Simulation summary

Q: What does PBEsol give for a (1 0 0)-oriented surface of Na2CdSiSe4 (space group I-4) (t_film = 6.7 Å)?
A: The surface energy is 0.30 J/m².

Q: What does HSE06 give for a (1 0 0)-oriented surface of CsCuSe (space group Cmcm) (t_film = 8.2 Å)?
A: The surface energy is 0.28 J/m².

Task: estimate the HSEsol result for a (11-20)-oriented surface of Sr2NiGe (space group R3m) (t_film = 4.2 Å) (remark: doubtful: it includes the strain energy of another functional's geometry).
Answer: surface energy 0.71 J/m²

Task: estimate the PBEsol result for a (0 1 0)-oriented surface of FeIrB (space group Fdd2) (t_film = 9.7 Å).
Answer: surface energy 2.23 J/m²

Task: estimate the PBEsol result for a (0 1 0)-oriented surface of ScCoP (space group Pnma) (t_film = 9.3 Å).
Answer: surface energy 2.30 J/m²

Task: estimate the r2SCAN result for a (10-11)-oriented surface of BaCa2Mg2Sn2 (space group R-3m) (t_film = 13.0 Å).
Answer: surface energy 0.82 J/m²

Task: estimate the HSE06 result for a (10-10)-oriented surface of Sr2MgS3 (space group P-3m1) (t_film = 3.5 Å).
Answer: surface energy 0.92 J/m²

Task: estimate the r2SCAN+SOC result for a (1 0 1)-oriented surface of Hf2TiRh3 (space group P4/mmm) (t_film = 8.8 Å) (remark: doubtful: it includes the strain energy of another functional's geometry).
Answer: surface energy 2.22 J/m²

Q: What does r2SCAN give for a (1 0 0)-oriented surface of SrIrNiSb2 (space group P4/nmm) (t_film = 13.6 Å)?
A: The surface energy is 0.78 J/m².

Task: estimate the SevenNet-0 (machine-learned potential) result for a (10-10)-oriented surface of ScTiNi (space group P-62m) (t_film = 3.6 Å).
Answer: surface energy 1.67 J/m²

Q: What does r2SCAN+SOC give for the (11-20) surface of Hf2ZnN (space group R-3m) (8.0 Å film) (remark: doubtful: it includes the strain energy of another functional's geometry)?
A: The surface energy is 2.15 J/m².

Q: What does PBEsol give for a (0 1 0)-oriented surface of Ba2Zn2Al (space group C2/m) (t_film = 9.9 Å)?
A: The surface energy is 0.60 J/m².

Q: What does HSE06 give for the (10-10) surface of Y2SnN (space group P63/mmc) (15.1 Å film) (remark: doubtful: it includes the strain energy of another functional's geometry)?
A: The surface energy is 1.51 J/m².

Q: What does HSE06 give for a (1 1 0)-oriented surface of ScNbO4 (space group C2/c) (t_film = 9.0 Å)?
A: The surface energy is 0.91 J/m².

Q: What does PET-OMat-S (machine-learned potential) give for a (1 1 0)-oriented surface of TiMo2Al (space group F-43m) (t_film = 8.8 Å)?
A: The surface energy is 2.03 J/m².

Task: estimate the HSE06 result for a (11-20)-oriented surface of RbBrF6 (space group R-3m) (t_film = 3.9 Å).
Answer: surface energy 0.08 J/m²

Q: What does LDA give for a (0 1 0)-oriented surface of CuAlSSe (space group Cc) (t_film = 15.3 Å) (remark: doubtful: it includes the strain energy of another functional's geometry)?
A: The surface energy is 0.64 J/m².

Task: estimate the r2SCAN result for a (0 0 1)-oriented surface of Mo2BC (space group Cmcm) (t_film = 9.1 Å).
Answer: surface energy 3.08 J/m²

Task: estimate the HSE06 result for a (0 0 1)-oriented surface of Sr2Ga2Ge (space group C2/m) (t_film = 10.5 Å) (remark: doubtful: it includes the strain energy of another functional's geometry).
Answer: surface energy 0.66 J/m²

Task: estimate the r2SCAN result for the (11-20) surface of Ga5P2Sb3 (space group R3m) (6.2 Å film).
Answer: surface energy 0.59 J/m²

Task: estimate the PET-OMAD-S (machine-learned potential) result for a (1 1 0)-oriented surface of CuIn3 (space group P21/m) (t_film = 7.1 Å) (remark: doubtful).
Answer: surface energy 0.63 J/m²

Task: estimate the MEAM (force field) result for the (001) surface of FePt2 (space group I41/amd) (23.0 Å film).
Answer: surface energy 2.69 J/m²

Task: estimate the PBEsol result for the (110) surface of Y2ZrSb3 (space group I4/mmm) (12.0 Å film).
Answer: surface energy 0.58 J/m²

Q: What does PBEsol give for a (1 1 0)-oriented surface of Zr2TiNi (space group P4mm) (t_film = 4.4 Å)?
A: The surface energy is 1.71 J/m².